Computed values

| Formula | Case | Method | Remark | lg(k_des/s⁻¹), molecular desorption, T = 150 °C |
|---|---|---|---|---|
| a-SiO2 (4.1 OH/nm²) | pentakis(dimethylamido)tantalum adsorbed on a full inhibitor layer of acetic acid (bound by AcOH + OH* → C2H3O2* + H2O; 3.4 per nm²), 1.45 nm² cell | transition-state theory on optB88-vdW//r2SCAN+rVV10 | not checked against measurements; one patch of a glass that a learned potential made; the slab has a lower form; with estimated vibrations | 11.6 |